Computed values

With DFT (r2SCAN), we obtain for Ba₂In₄Ga₃Sn (P4̄m2) a Drude plasma energy ħΩ_p of 4.75 eV, a root-mean-square Fermi velocity of 9.77 ×10⁵ m/s, a resistivity–mean free path product (ρλ) of 22.4 ×10⁻¹⁶ Ω m², a ħω_p,min of 2.13 eV, an ωp,max of 5.62 eV and an electrical resistivity times electron mean free path (ρ·λ) for transport along the best axis of 16.3 ×10⁻¹⁶ Ω m². Calculations on WPt₁₂Sn₃ (P4/mmm) with DFT (r2SCAN) yield an E_f of -0.3 eV/atom. Calculations on ordered YMg₁.₅Zn₁.₅ (R3m) with DFT (r2SCAN) yield an absorptive part ε2 of the interband dielectric function averaged from 800 to 2500 nm of 23. With r2SCAN+rVV10, we obtain for BaAg₂TiSe₃S (P1) an elastic tensor component C45 of 1.6 GPa, an elastic tensor component C46 of 3.0 GPa and an elastic tensor component C56 of 2.2 GPa. With DFT (r2SCAN), we obtain for GdNiAl₂ (Cmcm) a real permittivity ε′ at 633 nm of -0.15 and an imaginary part of the dielectric constant at a wavelength of 633 nm of 20. With DFT (r2SCAN), we obtain for the 99Ru Mössbauer spectrum of Y2RuF2 (I4/mmm) a Ru isomer shift relative to Ru metal of -0.04 mm/s, a quadrupole coupling eQV_zz at the Ru site of 0.92 mm/s, a Ru-site Vzz of 11.9 ×10²¹ V/m² and an asymmetry parameter η of the Ru EFG tensor of 0.00. With DFT (r2SCAN), we obtain for La2Co2Sn (Cmmm) an E_f of -0.3 eV/atom. With DFT (r2SCAN), we obtain for AgZn3InS5 (P1) an elastic tensor component C44 of 24.5 GPa, an elastic tensor component C55 of 22.0 GPa, an elastic tensor component C66 of 21.5 GPa, an elastic tensor component C14 of 0.2 GPa, an elastic tensor component C15 of -0.3 GPa and an elastic tensor component C16 of 0.4 GPa. Calculations on CoICl (Pna21) with r2SCAN+U+rVV10 yield a convex hull distance ΔE_hull of 59 meV/atom, a crystal density of 3.99 g/cm^3 and a formation energy per atom including spin-orbit coupling of -0.600 eV/atom. With r2SCAN+rVV10 shifted to the HSE06 gap, we obtain for KMg2Cd2As3 (R-3m) an index of refraction at 589 nm for light polarized perpendicular to the c-axis of 3.34 and a refractive index nc at 589 nm of 3.28. With DFT (r2SCAN), we obtain for Mn2RhZn (F-43m) a wavelength at the reflectance minimum of 600 nm and a reflectance at the dip of 51 %. Calculations on CrP₄O₁₁ (P2₁/c) with r2SCAN+U yield an average volume of chromium atoms by Bader partitioning of 10.7 Å³, an average volume of phosphorus atoms by Bader partitioning of 2.9 Å³ and an average volume of oxygen atoms by Bader partitioning of 16.8 Å³.